First-principles data

When the aqueous conversion of [Hg(C2O4)2(H2O)2]²⁻ (distorted square pyramidal, singlet, ligand bound by 3 carboxyl O) to [Hg(C2O4)2]²⁻ (tetrahedral, singlet, ligand bound by 4 carboxyl O) (balanced by liquid water; ligand, in any protonation state: oxalate) is calculated with PBE0-D3(BJ)/SMD//B3LYP-D4 with no outer waters (remark: not checked against measurements), the standard Gibbs energy change at 25 °C is -16.7 kJ/mol.
When the Ru(CH$_3$)$_2$F$_3$···Al(CH$_3$)$_2$F product complex formed by gas-phase ligand exchange between Ru(CH$_3$)F$_4$ and Al(CH$_3$)$_3$ (quartet PES) is calculated with ωB97X-D3(BJ), the Ru-F distance (bond that the reaction breaks) is 2.50 Å, the Ru-F Mayer bond order (bond that the reaction breaks) is 0.11, the Al-C distance (bond that the reaction breaks) is 4.71 Å, the Al-C Mayer bond order (bond that the reaction breaks) is 0.00, the Ru-C distance (bond that the reaction forms) is 2.01 Å and the Ru-C Mayer bond order (bond that the reaction forms) is 1.10.
We ran ωB97X-D3(BJ) on the metathesis reaction SiCl(CH$_2$CH$_3$)(CH$_3$)$_2$ + Zn(C$_2$H$_5$)$_2$ → SiCl(CH$_2$CH$_3$)$_2$(CH$_3$) + Zn(C$_2$H$_5$)(CH$_3$) in the gas phase and found that its Si-C distance (reacting bond in the first reactant) is 1.86 Å, its Si-C Mayer bond order (reacting bond in the first reactant) is 1.15, its Hirshfeld charge on the Si in the first reactant is 0.39 e, its Zn-C distance (reacting bond in the second reactant) is 1.96 Å, its Zn-C Mayer bond order (reacting bond in the second reactant) is 0.97 and its Hirshfeld charge on the Zn in the second reactant is 0.48 e.
We ran DFT-PBEsol on an interstitial Mn atom (Mn$_{i}$) in baddeleyite (O$_2$Zr) (in the energetically most favorable arrangement on its migration route) (remark: a rival form or path lies close; not checked against measurements) and found that its relaxation volume (charge +2, Fermi level at the valence band top) is 5.9 Å³ and its relaxation volume (charge +2, Fermi level at the conduction band bottom) is 7.8 Å³.
When Pd at the Al position (Pd$_{Al}$) in w-AlN (charge -2, spin 1/2, about Cs symmetry, nucleus: Al with 4 N at 1.82 to 1.92 Å, 3.09 Å from the atom with the most spin) is calculated with hybrid DFT (HSE06), the quadrupole coupling eQVzz/h of ²⁷Al is -6.85 MHz, the field-gradient asymmetry η is 0.72, the net spin on the atom (in its Voronoi cell) is 0.004 electrons, the net s spin on the atom (in its PAW sphere) is -0.001 electrons and the net d spin on the atom (in its PAW sphere) is 0.002 electrons.
We ran r2SCAN with HSE06 band edges on an interstitial Mn atom (Mn$_{i}$) in Al$_7$InN$_8$ (space group Cm, monoclinic) (ordered alloy) (remark: a lower state may be missing; a further charge may be stable; a charge may not be stable) and found that its highest stable charge is 4 e.
When gaseous LaH2(NH2) (name: amidodihydridolanthanum) is calculated with binary-encounter-Bethe (BEB) theory on G0W0 levels//ωB97X-D3(BJ) (remark: not checked against measurements), the electron-impact ionization rate coefficient (Maxwellian electrons, kT = 2 eV) is 9.6e-16 m³/s, the electron-impact ionization rate coefficient (Maxwellian electrons, kT = 3 eV) is 5.6e-15 m³/s, the electron-impact ionization rate coefficient (Maxwellian electrons, kT = 5 eV) is 2.7e-14 m³/s and the electron-impact ionization rate coefficient (Maxwellian electrons, kT = 10 eV) is 1e-13 m³/s.
We ran rev-vdW-DF2 on AlH(CH3) adsorbed on Al-terminated θ-CuAl2(001) precovered with 3.8 (Cp) per nm² (periodic surface cell of 1.83 square nanometres) (remark: this method missed its lab check on clean surfaces; the surface itself rearranges; an adsorbed state may be short-lived; the search may have missed a lower arrangement of the layer; the clean surface's cell may differ in width) and found that its change in adsorption energy from the clean surface (positive if weaker) is 1.13 eV.
When an O atom (bonded to 3 In and 1 Ga at 1.93 to 2.44 Å) in amorphous In-Ga oxide (In:Ga = 2:1) (defect-free, quenched sample 6) is calculated with HSE06 on r2SCAN geometries (remark: such values missed their lab check; a learned potential made the glass), the quadrupole coupling C_Q of ¹⁷O is 2.21 MHz.
When the etch step Br2(g) → Br (on a further Ge) + Br (on a further Ge), with the surface's Ge-Ge and Ge-Ge parted, and Ge-F formed, and Ge-F parted (the first reaction of Br2 near the Ge-Ge back bond of (*Ge)GeF3; once the site has reacted with 2 F2) on Ge(111) whose top-layer Ge atoms each carry one F (in-plane supercell area: 1.25 nm2) is calculated with RPBE//r2SCAN+rVV10 (remark: not checked against measurements; an adsorbed atom starts beneath the surface), the adsorption energy before reaction (negative if bound) is 0.64 eV and the reaction energy (from the separated reactants to the product) is 0.23 eV.
We ran ωB97M-V/SMD//B3LYP-D4 with no outer waters on Fe(C$_8$H$_4$O$_4$)(H$_2$O)$_4$⁺ (aq) (octahedral, sextet, ligand bound by 2 carboxyl O; ligand, in any protonation state: phthalate) and found that its intrinsic atomic orbital charge on Fe is 1.94 e, its intrinsic atomic orbital charge on the phthalate ligand is -1.43 e, its mean intrinsic atomic orbital charge per water ligand is 0.12 e, its intrinsic atomic orbital charge on the most positive H is 0.449 e and its spin population on Fe is 4.34.
When the aqueous conversion of [TeO(C3H2O4)(OH)4]²⁻ (octahedral, singlet, ligand bound by 1 carboxyl O) to [TeO2(C3H2O4)(OH)2]²⁻ (octahedral, singlet, ligand bound by 2 carboxyl O) (balanced by liquid water; ligand, in any protonation state: malonate) is calculated with LC-ωPBE-D3(BJ)/SMD//B3LYP-D4 with no outer waters (remark: not checked against measurements), the standard Gibbs energy change at 25 °C is 16.6 kJ/mol.
We ran r2SCAN+rVV10//rev-vdW-DF2 on the reaction RhF6* → RhF5* + F* on Rh(111) precovered with 15.9 Zn per nm² (1.01 nm² cell) (remark: the same calculation in rev-vdW-DF2 missed its lab check on clean surfaces' barriers; the slab's lower magnetic state isn't used; it binds differently on the clean surface; further bonds break past the saddle) and found that its energy of the transition state less that on the clean surface, both relative to the gas is -1.34 eV.
We ran ωB97X-D3(BJ) on the Sn(C$_2$H$_5$)$_2$Cl$_2$···Zn(C$_2$H$_5$)Cl product complex formed by gas-phase ligand exchange between Sn(C$_2$H$_5$)Cl$_3$ and Zn(C$_2$H$_5$)$_2$ (singlet state) and found that its entropy at 298 K and 1 bar relative to the separated reactants is -181.7 J/(mol K), its Cl-Zn distance (additional bond between the two reactants) is 2.48 Å, its Cl-Zn Mayer bond order (additional bond between the two reactants) is 0.36 and its total Hirshfeld charge on the first reactant's atoms is -0.20 e.
When the reaction NH3(g) → NH2* + H* (dissociative adsorption) at the two atoms of one dimer (bare Si and bare Si) on 3C-SiC(001)-2×1 with the rest of the surface covered by H (1.52 nm² simulation cell) is calculated with HSE06-D3(BJ)//r2SCAN+rVV10 (remark: not checked against measurements), the adsorption energy before reaction (negative if bound) is -1.88 eV and the reaction energy (from the separated reactants to the product) is -3.56 eV.
We ran DD-PBE0 on HSE06 geometries on the Si-N pair (Si$_{Ga}$–N$_{P}$) in zinc-blende GaP (charge 0, spin 1/2, about Cs symmetry, nucleus: Ga with 1 N at 2.14 Å and 3 P at 2.39 to 2.40 Å, 3.32 Å from the atom with the most spin, mean of 2 alike) (remark: probably depends on the cell's size; the isotropic part lacks core polarization) and found that its isotropic ⁶⁹Ga hyperfine coupling a is 502 MHz and its axial ⁶⁹Ga hyperfine coupling b (A∥ = a + 2b) is 9.74 MHz.
We ran RPBE//r2SCAN+rVV10 on the ligand transfer F* + Hacac → acac* + HF, which hands acac to a top Ba atom (originally bonded to 7 F) on (111) surface of BaF$_2$ (in-plane supercell area: 1.48 nm2) (remark: r2SCAN+rVV10 missed its lab check on barriers; a lower path may exist) and found that its activation barrier (from the adsorbed state) is 0.94 eV, its transition-state energy (relative to the separated reactants) is 1.01 eV, its reverse barrier (from the adsorbed products) is 0.46 eV and its overall barrier (largest rise from any state to a later one, desorption included) is 1.03 eV.
We ran RPBE//rev-vdW-DF2 on the reaction Mo(N(CH3)2)4(g) + 32/13 BH3(g) → Mo(s) + 32/13 BH2N(CH3)2(g) + 8/13 HN(CH3)2(g) + 6/13 N2(g) + 24/13 CH4(g) (remark: this method missed its lab check, putting depositions too far uphill) and found that its electronic reaction energy is -7.08 eV, its reaction free energy with each gas at 1 bar (200 °C) is -8.10 eV, its reaction free energy with each gas at 1 bar (300 °C) is -8.35 eV and its reaction free energy with each gas at 1 bar (400 °C) is -8.59 eV.
When Re5/Cu(100) (lowest-energy geometry found, no chemical reaction with the support) is calculated with DFT-PBEsol (remark: the same calculation in r2SCAN+rVV10 missed its lab check), the binding energy per atom against isolated adatoms (positive if bound) is 2.65 eV, the energy to detach one atom as an isolated adatom is 2.85 eV, the energy per atom relative to the bulk metal is 2.19 eV, the binding energy per atom against free atoms (positive if bound) is 6.60 eV and the energy to split into adsorbed clusters of 3 and 2 atoms is 4.43 eV.
We ran PBEsol (partly with r2SCAN force constants) + T-matrix on Au at the Ga position (Au$_{Ga}$) in GaInO$_4$Zn (space group R3m, rhombohedral) (ordered host, defect in charge state 0) (remark: not checked against measurements; the real, disordered material conducts heat much less well) and found that its lowest resonant phonon-scattering frequency (sharp or broad, from the scattering phase shifts) is 1.3 THz.
We ran DFT (r2SCAN) on an O atom (bonded to 3 Ga; 3.91 Å from the defect) at interstitial H (charge +1; as a hydroxyl; nearest metals Ga at 2.3 Å, Ga at 2.3 Å, Ga at 2.5 Å, Ga at 2.5 Å and Ga at 3.1 Å) in amorphous Ga2O3 (remark: such values missed their lab check; a learned potential made the glass) and found that its quadrupole coupling C_Q of ¹⁷O is 4.32 MHz and its field-gradient asymmetry η is 0.66.
When the OH⁻-driven aqueous cleavage of the Si-N bond in the Si-rich SiN_x model cluster Si(SiH$_3$)$_3$-NHSiH$_3$ (associative pathway, 3 additional explicit waters, etchant concentration 1 mol/L) is calculated with B3LYP-D4/C-PCM (remark: this method missed its lab check; ωB97M-V's Si-N barriers are far below those from measured etch rates), the Gibbs energy rise at 25 °C (between the two points that set ωB97M-V's barrier) is 79.3 kJ/mol.
We ran DD-PBE0 on HSE06 geometries on Ir at the Si position (Ir$_{Si}$) in β-N$_4$Si$_3$ (charge -1, spin 1, about Cs symmetry, nucleus: Si with 4 N at 1.66 to 1.75 Å, 3.06 Å from the atom with the most spin, mean of 2 alike) (remark: the ground state is unsure; the isotropic part lacks core polarization) and found that its isotropic ²⁹Si hyperfine coupling a is -11.5 MHz and its axial ²⁹Si hyperfine coupling b (A∥ = a + 2b) is -0.74 MHz.
We ran DFT (r2SCAN) on an O atom (bonded to 3 In and 1 Ga; 3.33 Å from the defect) at interstitial H (charge -1; as a hydroxyl; nearest metals In at 2.6 Å, In at 2.6 Å, In at 2.7 Å, In at 2.7 Å and In at 3.1 Å) in a-InGaO (In:Ga = 3:1) (remark: such values missed their lab check; a learned potential made the glass; metals trap two of the electrons, and in HSE06 such forms are almost never as stable as charge +1; includes a lasting rearrangement of the glass) and found that its quadrupole coupling C_Q of ¹⁷O is 2.09 MHz and its field-gradient asymmetry η is 0.71.